With DFT (r2SCAN), we obtain for AlN (R3m) (remark: signs depend on the cell's orientation) a lattice contribution to the linear electro-optic coefficient r33 of -1.21 pm/V, a lattice contribution to the linear electro-optic coefficient r13 of 0.58 pm/V, a lattice contribution to the linear electro-optic coefficient r51 of 0.50 pm/V and a lattice contribution to the linear electro-optic coefficient r22 of -0.14 pm/V. Calculations on Cd5(BO3)3Cl (Cm) with DFT (r2SCAN) (remark: signs depend on the cell's orientation) yield a lattice contribution to the linear electro-optic coefficient r13 of 2.16 pm/V, a lattice contribution to the linear electro-optic coefficient r11 of 1.78 pm/V, a lattice contribution to the linear electro-optic coefficient r62 of 2.71 pm/V, a lattice contribution to the linear electro-optic coefficient r33 of 0.90 pm/V, a lattice contribution to the linear electro-optic coefficient r31 of 0.49 pm/V and a lattice contribution to the linear electro-optic coefficient r23 of 1.29 pm/V.